Calculated properties

ordered CdTe$_{0.25}$Se$_{0.75}$ (P-43m); bond-order (force field); ΔE$_{mix}$ vs. F-43m CdTe and F-43m CdSe 4.681 meV per atom